Within PBEsol, Au₂SnIn (space group P3m1, trigonal) is found to have a mean Fermi velocity of 10.02 10⁵ m/s, a Drude plasma energy (mean over directions) of 7.513 eV, a Drude plasma energy (in the basal plane) of 7.282 eV, a Drude plasma energy (along c) of 7.953 eV, a resistivity times mean free path, ρλ (mean over directions) of 10.17 10⁻¹⁶ Ω m² and a resistivity times mean free path, ρλ (in the basal plane) of 10.88 10⁻¹⁶ Ω m².

TiS (space group P6̄m2, hexagonal) was studied in PBEsol, where its mean Fermi velocity equals 2.513 10⁵ m/s.